Within r²SCAN, an O atom (bonded to 1 In and 3 Zn; 3.48 Å from the defect) at an O vacancy (charge 0; the missing O was bonded to 1 In and 2 Zn; nearest metals Zn at 1.4 Å, In at 1.7 Å, Zn at 1.8 Å, In at 3.2 Å and Zn at 3.5 Å) in non-crystalline InGaZnO4 formed by cooling at 270 kelvin per picosecond (remark: such values missed their lab check; a learned potential made the glass; the structure isn't a minimum in HSE06) is found to have a ¹⁷O QCC (C_Q) of 3.27 MHz and a quadrupolar asymmetry parameter η_Q of 0.71.